Rh5Ga2As [Pbam] was studied in r2SCAN, where its mean Bader charge on rhodium atoms equals -0.32 e, its mean Bader charge on gallium atoms equals 0.68 e and its mean Bader charge on arsenic atoms equals 0.22 e.

RuRh4 [I4/m] was studied in r2SCAN, where its bare Drude plasma energy equals 8.26 eV, its minimum Drude plasma frequency over polarization directions equals 8.14 eV, its lowest plasmon energy equals 9.34 eV, its plasmonic quality factor −ε<sub>1</sub>/ε<sub>2</sub> at 633 nm equals 1.0, its absorptance averaged over the solar spectrum in the opaque limit equals 17 % and its luminous transmittance T<sub>lum</sub> for a 10 nm thin film equals 8 %.